Computed values

crystal	symmetry	functional	electron effective mass for density of states calculations [m_0]	hole density-of-states effective mass [m_0]
BiInSe	Pnma	r²SCAN+rVV10, without spin-orbit coupling, at 300 K	0.19	1.61